First-principles data

formula & symmetry & theory & result \\
\hline
potassium nickel neptunium oxide K$_{2}$NiNp$_{3}$O$_{12}$ & C2/m, #12 & HSE06 hybrid DFT & theoretical direct gap E$_{g}$^dir 2.82 eV \\
strontium magnesium gold germanide SrMgAu$_{2}$Ge$_{2}$ & P$\bar{3}$m1, #164 & r2SCAN meta-GGA & σ$_{abs}$/V for a small spherical nanoparticle in water at λ = 400–700 nm 17 μm²/μm³; σ$_{abs}$/V for a small spherical nanoparticle in water at λ = 700–1350 nm 7.1 μm²/μm³ \\
rubidium copper selenide RbCu$_{4}$Se$_{3}$ & P4/mmm, #123 & r2SCAN meta-GGA & bulk elastic modulus 45 GPa \\
Nb3VO8 & Cm & r2SCAN+U & 11 component of the elastic stiffness tensor in Voigt notation 210 GPa; 12 component of the elastic stiffness tensor in Voigt notation 113 GPa; 13 component of the elastic stiffness tensor in Voigt notation 75.0 GPa; 22 component of the elastic stiffness tensor in Voigt notation 344 GPa; 23 component of the elastic stiffness tensor in Voigt notation 103 GPa; 33 component of the elastic stiffness tensor in Voigt notation 272 GPa \\
Ag2PdO2 & Immm & r2SCAN meta-GGA & modulus of rigidity (G) 20.3 GPa; elastic modulus 57.3 GPa; Poisson's ratio 0.41; theoretical density 8.63 g cm⁻³; incompressibility K 100 GPa; universal anisotropic index 4.2 \\
intermetallic CrIr$_{2}$Al$_{8}$ & Immm, #71 & r2SCAN meta-GGA & mean net atomic charge of Cr from Bader analysis -0.97 e; mean net atomic charge of Ir from Bader analysis -5.18 e; mean net atomic charge of Al from Bader analysis 1.42 e \\
barium plutonium titanium oxide BaPuTiO$_{6}$ & P$\bar{3}$1c, #163 & HSE06 hybrid DFT & theoretical direct gap E$_{g}$^dir 2.59 eV \\
Sr2NiCuGa2 & Ibam & r2SCAN meta-GGA & imaginary part of the interband dielectric function at 3 eV 6.3; imaginary part of the interband dielectric function at 5 eV 3.5 \\